First-principles data

When ThTe2I2 (001) [C2/m] (Te termination above 2 I, from the bulk band edges) is calculated with r2SCAN+rVV10, the ionization energy is 5.58 eV.

We ran HSE06 hybrid DFT on In on Sn's site next to Na on Sn's site in α-SnO [P4/nmm] and found that its net spin moment (charge 0) is 0 μB and its net spin moment (charge -2) is 0 μB.

When Ba2PoI2 [P-3m1] is calculated with r2SCAN+rVV10, the layer electron affinity is 3.38 eV, the layer thickness between outermost nuclei is 7.76 Å, the layer strain when freed is -1.7 %, the layer spacing in the crystal is 10.42 Å and the shortest contact between layers is 4.19 Å.

When Mg5In3 (001) [Fmmm] (half a layer of MgIn termination above 2 Mg) is calculated with r2SCAN meta-GGA, the outer atoms move out from slab middle (Mg) is -0.14 Å and the outer atoms move out from slab middle (In) is -0.23 Å.

When YP3O9 (10-1) [P21/m] (2 O termination above 2 O (out of P2O2), O, 2 P (out of P2O2), PO, 2 O and 2 O, from the bulk band edges) is calculated with HSE06 hybrid DFT, the electron affinity is 3.30 eV.

When SrTiO3 [P21/m] is calculated with r2SCAN meta-GGA, the nearest neighbours (Ti–O) is 1.75 Å and the nearest neighbours (Sr–O) is 2.45 Å.

When the (10-11) surface of Bi6IrO12 [R-3] (ending in half a plane of BiO over half a plane of O, half a plane of O, half a plane of BiO and BiO, from the bulk band edges) is calculated with HSE06 hybrid DFT, the electron affinity is 4.26 eV.

When Pb2Ti3O8 (100) [C2/m] (Pb termination above O) is calculated with r2SCAN+rVV10, the surface energy is 0.29 J/m2.

When Mg on Y's site in YSi3N5 [P212121] is calculated with r2SCAN with HSE06 band edges (remark: further charges may be stable), the unpaired electrons (charge 0) is 1 and the unpaired electrons (charge -1) is 0.00.

We ran DD-RSH-CAM on a nitrogen antisite on the gallium site in Ga27As26N [P1] (Wyckoff site 1a, x = 0.26, y = 0.52, z = 0.93) (remark: further charges may be stable) and found that its transition level above valence band (+1/0) is 0.32 eV, its transition level below conduction band (+1/0) is 0.86 eV, its transition level above valence band (0/-1) is 1.02 eV, its transition level below conduction band (0/-1) is 0.15 eV, its transition level above valence band (-1/-2) is 1.12 eV and its transition level below conduction band (-1/-2) is 0.05 eV.

When ScCu2Al (100) [Fm-3m] (half a layer of Cu termination above ScAl) is calculated with r2SCAN meta-GGA, the surface energy is 1.88 J/m2.

When Cu2ZnSiSe3S (110) [Cm] (half a layer of Se termination above Cu, from the bulk band edges) is calculated with HSE06 hybrid DFT, the ionization energy is 6.13 eV.

We ran HSE06 hybrid DFT on CdZn2O3 (33-1) [Cc] (O termination above CdZn2O, from the bulk band edges) and found that its ionization energy is 6.77 eV.

When O vacancy in CdZn3O4 [Pmn21] (site 2a at 0 0.8 0.13, in the growth that favours it most) is calculated with r2SCAN with HSE06 band edges (remark: further charges may be stable), the formation energy with Fermi level at valence band top (charge +2) is -1.75 eV, the formation energy with Fermi level at valence band top (charge +1) is -0.22 eV and the formation energy with Fermi level at valence band top (charge 0) is 1.02 eV.

We ran r2SCAN with HSE06 band edges on oxygen replacing nitrogen in InAl7N8 [Cm] (4b position, fractional coordinates 0.03, 0.27, 0.19, equilibrated with the material's decomposition products) (remark: further charges may be stable) and found that its formation energy with Fermi level at valence band top (charge +1) is -1.84 eV and its formation energy with Fermi level at valence band top (charge -1) is 6.80 eV.

We ran r2SCAN+rVV10 on rocksalt SnSb (111) (half a layer of Sn termination above Sb) and found that its work function is 4.45 eV.

We ran DD-RSH-CAM on an oxygen self-interstitial in Ga(IO3)3 [P63] and found that its transition level above valence band (+2/+1) is 2.49 eV, its transition level below conduction band (+2/+1) is 3.80 eV, its transition level above valence band (+1/0) is 2.79 eV, its transition level below conduction band (+1/0) is 3.50 eV, its transition level above valence band (0/-2) is 3.51 eV and its transition level below conduction band (0/-2) is 2.78 eV.

When carbon replacing antimony in half-Heusler TaRuSb is calculated with HSE06 hybrid DFT, the transition level above valence band (+3/+1) is 0.27 eV, the transition level below conduction band (+3/+1) is 1.02 eV, the transition level above valence band (+1/0) is 0.43 eV, the transition level below conduction band (+1/0) is 0.87 eV, the transition level above valence band (0/-1) is 0.57 eV and the transition level below conduction band (0/-1) is 0.73 eV.

We ran HSE06 hybrid DFT on diffusion of interstitial zirconium in hexagonal BN (doubly positive, unpaired electrons: 2) and found that its migration barrier (within the (0 0 1) plane) is 0.92 eV.

We ran r2SCAN with HSE06 band edges on the strontium vacancy in SrBe3O4 [P-62c] (remark: further charges may be stable) and found that its zero phonon line (electron capture at charge -1) is 3.64 eV, its relaxation energy (electron capture at charge -1) is 1.31 eV, its mean phonon energy (electron capture at charge -1) is 81 meV, its lower bound on the Huang Rhys factor (electron capture at charge -1) is 16.2, its classical barrier to nonradiative capture (electron capture at charge -1) is 1.03 eV and its emission peak if radiative (electron capture at charge -1) is 2.33 eV.

When Na2Pd(NO3)4 (001) [P21/c] (half a layer of O termination above O, N, O, half a layer of O and Na) is calculated with r2SCAN meta-GGA, the computed gap at face is 1.93 eV.

When a self-trapped hole in AgZn2AlSe4 [I-42m] is calculated with r2SCAN meta-GGA (remark: no self-trapped carrier was found), the trapping energy is 0.00 eV.

When the tungsten vacancy complexed with nitrogen replacing selenium in 2H-WSe2 is calculated with HSE06 hybrid DFT (remark: N_Se–v_W(0) is lower with its parts further apart; another spin is within 0.1 eV), the net spin moment (charge 0) is 3 μB.

When nitrogen replacing oxygen complexed with magnesium replacing aluminum in theta-Al2O3 is calculated with r2SCAN meta-GGA (remark: Mg_Al–N_O(+3) has rearranged away from the named sites; the host may rearrange around Mg_Al–N_O(+3)), the transition level above valence band (+3/+2) is -0.33 eV.

We ran HSE06 hybrid DFT on Bi3PS3 (001) [P21/m] (S termination above Bi2P, from the bulk band edges) and found that its ionization energy is 4.68 eV.

When Ba2Bi3 (011) [Immm] (half a layer of Bi termination above Ba) is calculated with r2SCAN+rVV10, the work function is 3.44 eV.

We ran HSE06 hybrid DFT on the germanium vacancy in zincblende SiGe [F-43m] (atomically ordered alloy) (remark: v_Ge(-3) can rearrange into a lower defect) and found that its net spin moment (charge -3) is 1 μB.

When KBiO2 (001) [C2/c] (O termination above KBi) is calculated with r2SCAN meta-GGA, the outer atoms move out from slab middle (O) is -0.09 Å.

We ran r2SCAN meta-GGA on Ba2Ta6O15(TeO3)2 (001) [C2/m] (half a layer of O termination above Ba) and found that its filled surface states above valence top is 0.12 eV and its tensile surface stress averaged over directions is -0.7 N/m.

We ran r2SCAN meta-GGA on CaMgAg (101) [Pnma] (CaAg termination above Ca) and found that its outer atoms move out from slab middle (Ca) is -0.05 Å and its outer atoms move out from slab middle (Ag) is -0.20 Å.

We ran r2SCAN meta-GGA on FeB-type NdPt (100) (Pt termination above Nd) and found that its work function is 3.76 eV.

We ran r2SCAN with HSE06 band edges on lithium replacing strontium in SrGeTeO6 [P312] (remark: further charges may be stable) and found that its zero phonon line (electron capture at charge 0) is 3.59 eV, its relaxation energy (electron capture at charge 0) is 1.25 eV, its mean phonon energy (electron capture at charge 0) is 63 meV, its lower bound on the Huang Rhys factor (electron capture at charge 0) is 19.9, its classical barrier to nonradiative capture (electron capture at charge 0) is 1.09 eV and its emission peak if radiative (electron capture at charge 0) is 2.34 eV.